DFT results

With HSE06 hybrid DFT, we obtain for InSbSe in No. 156 a calculated least direct gap of 0.36 eV.

Calculations on HfTi3O8 in P2 with HSE06 hybrid DFT yield a calculated least direct gap of 4.41 eV, a calculated band gap with spin-orbit coupling of 4.40 eV, a density of 5.85 g/cm³ and an energy above competing phases of 38 meV/atom.